DFT results

Crystal, Space group, Case, Theory, Remark, Partial charge from Bader analysis [e], Closest N-Ta contact [angstrom], Local magnetic moment [μB]
TaN(11-20) slab, "P-6m2, No. 187", "WC-type structure, 16.1 Å slab, with a stepped cut in a cell of 2.88 × 10.17 Å, on one of the slab's two faces, for the N atom 0.47 Å below the outermost atom", r2SCAN, r2SCAN probably overstates the clean faces' magnetism, -1.60, 2.092, 0.00